Compound	Space group	System	Theory	Remark	Substitution energy [eV]
tetragonal Rh3Si	I4/mcm	Al_{Si} defect, 1 out of 8	r²SCAN+SOC	-	0.21
CoWP2	P63/mmc	Al substituting for Co, 1 in 8	SCAN	doubtful: it includes the strain energy of another functional's geometry	1.41
rhombohedral ScCuOS	R-3m	N_{O} defect, 1 out of 8	LDA	doubtful: it includes the strain energy of another functional's geometry	3.69
rhombohedral double perovskite Ba2BiTaO6	-	Re_{Ta} defect, 1 out of 4	MACE-MPA-0 (machine-learned potential)	-	5.48
cubic Ag	Fm-3m	W_{Ag} defect, 1 out of 27	r2SCAN	doubtful	4.04
ferroelectric LiTaO3	R3c	As_{Li} defect, 1 out of 8	WC	doubtful: it includes the strain energy of another functional's geometry	5.91
Rb2LiAsO4	Cmc21	N substituting for O (site 3 of 3), 1 in 24	PBEsol	-	5.04
rhombohedral AgBiTe2	R-3m	I_{Te} defect, 1 out of 14	N12	-	0.09
Bi2Te3-type In2Te3	-	Nb_{In} defect, 1 out of 14	BEEF-vdW	doubtful: it includes the strain energy of another functional's geometry	-0.22
tetragonal SrY2F8	P4/mmm	Cl_{F} defect, 1 out of 24	LDA	doubtful: it includes the strain energy of another functional's geometry	2.59
rhombohedral Ba3La4O9	R3	Br_{O} defect (site 3 of 3), 1 out of 18	PBEsol+D3(BJ)	doubtful: it includes the strain energy of another functional's geometry	2.69
triclinic In2Ga5Sb7	P1	Sn_{Sb} defect (site 5 of 7), 1 out of 14	r²SCAN+SOC	-	0.66
monoclinic SnS2	C2/m	P_{S} defect, 1 out of 24	LDA	doubtful: it includes the strain energy of another functional's geometry	1.92
zircon-type LuVO4	I41/amd	Ta substituting for Lu, 1 in 6	PBEsol	doubtful	4.17
Cr3Si-type Mo3Pt	-	Ag_{Pt} defect, 1 out of 8	LDA	doubtful: it includes the strain energy of another functional's geometry	1.83
trigonal TiTa2V3C3	P3m1	Fe_{V} defect (site 1 of 3), 1 out of 12	HSE06	-	2.59